First-principles data

monoclinic BiSbTe3 (P2/m, #10), Sc-for-Sb substitution (ScSb), ordered phase of the alloy / DD-RSH-CAM (remark: this method missed its lab check) / stable dopant charge state q (the only one): 0.00 e
InAlP2 (P-4m2), B on Al's site / HSE06 / stable dopant charge state q (the only one): 0.00 e
YAG (Y3Al5O12), Gd-for-Al substitution (GdAl), site 16a, first coordination shell 6 × O, average site–O distance 1.92 Å / r2SCAN with HSE06 band edges / stable dopant charge state q (the only one): 0.00 e